Simulation summary

[r²SCAN] largely disordered PtSc electrode on a-HfO2 (remark: a learned potential made the glass; this method failed its lab check): EWF = 3.654 eV